Calculated properties

Crystal  Space group  Functional  Theoretical band gap [eV]
Li<sub>2</sub>PdSe<sub>2</sub>  Immm  r²SCAN  0.0
Zn<sub>2</sub>Mn<sub>3</sub>O<sub>8</sub>  R-3m  GGA-PBE  0.8
Rb6Ag2OS  Fm-3m  HSE  1.5
Cu<sub>2</sub>ScO<sub>4</sub>  I4<sub>1</sub>/a  r²SCAN  0.3
TaRe<sub>3</sub>  Fm-3m  r²SCAN  0.0
ZrCr4As2  P42/mnm  r²SCAN  0.0
CaLaMgAg  F-43m  r²SCAN  0.0
Na2ZnS2  P42/mcm  HSE  3.2
Li<sub>5</sub>Co<sub>3</sub>As<sub>4</sub>  P-42m  r²SCAN  0.0
Ge<sub>2</sub>ON<sub>2</sub>  Cmc2<sub>1</sub>  r2SCANh  4.3
Li<sub>3</sub>VS<sub>4</sub>  I-42m  r²SCAN  1.7
TlCu<sub>4</sub>S<sub>3</sub>  P4/mmm  HSE  0.0